Within r2SCAN+rVV10 shifted to the HSE06 gap, CrSe<sub>2</sub> [P6<sub>3</sub>/mmc] is found to have a calculated onset above band gap of 0.26 eV, an onset of direct absorption at 10 per μm of 0.77 eV, a direct absorption at 589 nm of 26 per μm and an efficiency of an ideal solar cell 0.5 μm thick by direct absorption of 9.0 %.
Within r2SCAN, Mg<sub>6</sub>In<sub>2</sub>Sn [P4<sub>2</sub>/mnm] is found to have a volume of 22.8 Å³ per atom.
Within r2SCAN, NbPd6Te [P4/mmm] is found to have a plasma frequency of 3.84 eV, a rms Fermi velocity of 4.50 ×10⁵ m/s, a resistivity times mean free path of 16.2 ×10⁻¹⁶ Ω m², a lowest plasma frequency of 3.83 eV, a highest plasma frequency of 3.84 eV and a resistivity times mean free path along best axis of 15.1 ×10⁻¹⁶ Ω m².
Y<sub>8</sub>P<sub>4</sub>Se<sub>3</sub>S [R-3m] was studied in r2SCAN, where its electrons per atom (filled shells, Y 4d) equals 2.0, its electrons per atom (filled shells, P 3p) equals 4.0, its band centre from the Fermi level (filled shells, P 3p) equals -3.40 eV, its electrons per atom (filled shells, Se 4p) equals 4.7, its band centre from the Fermi level (filled shells, Se 4p) equals -4.74 eV and its electrons per atom (filled shells, S 3p) equals 4.8.
Within r2SCAN+rVV10, Na<sub>4</sub>PmTb<sub>3</sub>Te<sub>8</sub> [R-3m] is found to have a distance to the next valence band of 0.00 eV.
Y<sub>2</sub>RhIrAl [Imm2] was studied in r2SCAN, where its mean interband ε2 from 800 to 2500 nm equals 33.
La4NiIr3 [Pmm2] was studied in r2SCAN, where its states at Fermi level with spin-orbit coupling equals 0.46 per eV per atom and its cohesive energy with spin-orbit coupling equals 5.53 eV/atom.
Within r2SCAN, Pd<sub>6</sub>GeBi [P4/mmm] is found to have an interband ε2 (0.5 eV) of 34, an interband ε2 (0.75 eV) of 26, an interband ε2 (1 eV) of 29, an interband ε2 (1.25 eV) of 34, an interband ε2 (1.5 eV) of 45 and an interband ε2 (2 eV) of 37.
Within r2SCAN, Y<sub>2</sub>NiSi<sub>3</sub> [P6/mmm] is found to have a wavelength (dip in reflectance) of 460 nm and a reflectance (dip in reflectance) of 41 %.
LaRuAsF [P4/nmm] was studied in r2SCAN (remark: metallic, and in good metals electrons carry most of the heat), where its bulk over shear modulus equals 2.07, its longitudinal sound speed equals 4.98 km/s, its transverse sound speed equals 2.70 km/s, its mean sound speed equals 3.01 km/s, its Debye temperature equals 343 K and its minimum lattice thermal conductivity equals 0.84 W/(m K).
CsAuBr2F [I4/mmm] was studied in r2SCAN+rVV10, where its volume equals 28.9 Å³ per atom.
HfTaNb<sub>3</sub> [Cmcm] was studied in r2SCAN, where its reflectance (450 nm) equals 48 %, its reflectance (550 nm) equals 44 %, its reflectance (633 nm) equals 59 % and its reflectance (650 nm) equals 64 %.